compound, symmetry, system, theory, average Mössbauer isomer shift (IS) referenced to CaSnO₃ or SnO₂ [mm/s]
Sn₃Pt₄MgLa₂, P4̄m2, tin-119 Mössbauer spectra, DFT (r2SCAN), 1.54